Ag2CuSnSe4 (I-4), neutral Sn vacancy, 32-atom cell, from the pure elements by DFT-LDA (remark: doubtful: it includes the strain energy of another functional's geometry) => energy of formation 3.91 eV
RhClI2, Te substituting for I in a sheet, 1 in 16 by r2SCAN meta-GGA => ΔE_sub 0.66 eV
trigonal Cd5ZnSe4Te2 (#156) by r2SCAN meta-GGA => calculated largest eigenvalue gap in the neighborhood of the Fermi level 0.436 eV, calculated E_gap (HOMO-LUMO) 0.436 eV
Cr2Pd9Zn (P4/mmm), Ti substituting for Cr, 1 in 8 by r2SCAN meta-GGA (remark: not the ground state; doubtful: it includes the strain energy of another functional's geometry) => ΔE_sub -2.40 eV
tetragonal ordered Mg0.5Zn0.5La2 (#123), Mg_Zn⁰, supercell size: 24 atoms by HSE06 hybrid DFT => DOS near EF (about ±0.4 eV) 0.953 states/eV per atom
tetragonal NiAu3 (#139), Pd_Au (site 3 of 3), 8.33% Pd doping by PBEsol+SOC => maximum site-projected spin moment 0.168 μ_B, largest single-atom μ_orb (magnitude) 0.031 μ_B
Ca2SCl2 (R-3m) by r2SCAN+D3(BJ) (remark: doubtful) => mh* (harmonic average over directions) 1.019 m_0
hexagonal KCoCl3(10-10) surface (#194), 11.8 Å thick by vdW-DF2 (remark: doubtful: it includes the strain energy of another functional's geometry) => surface energy σ 0.22 J/m²